Simulation summary

AlH2(CH3) adsorbed on Al-terminated D023-ZrAl3(110) was studied in rev-vdW-DF2, where its ΔZPE_ads equals 0.07 eV, its Bader charge on the adsorbate (net) equals -1.05 e, its adsorption-induced work function shift Δφ for a surface area of 1.47 nm² per adsorbate equals 0.05 eV and its harmonic ν_max of the adsorbate equals 3014 1/cm.

CH3I adsorbate on NiAl(100), Al-terminated was studied in rev-vdW-DF2, where its ΔZPE_ads equals 0 eV, its Bader charge on the adsorbate (net) equals -0.26 e, its adsorption-induced work function shift Δφ for a surface area of 1.0 nm² per adsorbate equals -0.49 eV and its harmonic ν_max of the adsorbate equals 3103 1/cm.

Within rev-vdW-DF2, MoO2(acac)2 adsorbed on Mo(111) (acac: acetylacetonate) (remark: some starts fell apart, so it may be short-lived) is found to have a ΔZPE_ads of -0.14 eV.

SiHCl3 on ZrSi2(021) (axes c < a < b), Si termination was studied in rev-vdW-DF2, where its ΔZPE_ads equals 0 eV, its Bader charge on the adsorbate (net) equals -0.08 e, its adsorption-induced work function shift Δφ for a surface area of 0.92 nm² per adsorbate equals -0.09 eV and its harmonic ν_max of the adsorbate equals 2148 1/cm.

Within rev-vdW-DF2, CH2F2/Rh(100) is found to have a ΔZPE_ads of 0.02 eV, a Bader charge on the adsorbate (net) of -0.05 e, an adsorption-induced work function shift Δφ for a surface area of 1.16 nm² per adsorbate of -0.39 eV and a harmonic ν_max of the adsorbate of 3021 1/cm.

Within rev-vdW-DF2, PH3 on Al/Cu-terminated η2-CuAl(001) (axis setting b < c < a) is found to have a ΔZPE_ads of 0.06 eV, a Bader charge on the adsorbate (net) of -0.12 e, an adsorption-induced work function shift Δφ for a surface area of 1.23 nm² per adsorbate of -0.50 eV and a harmonic ν_max of the adsorbate of 2340 1/cm.

IrO3/Ir(100) was studied in rev-vdW-DF2 (remark: some starts fell apart, so it may be short-lived), where its ΔZPE_ads equals 0.04 eV, its Bader charge on the adsorbate (net) equals -1.17 e, its adsorption-induced work function shift Δφ for a surface area of 1.19 nm² per adsorbate equals 0.17 eV and its harmonic ν_max of the adsorbate equals 621 1/cm.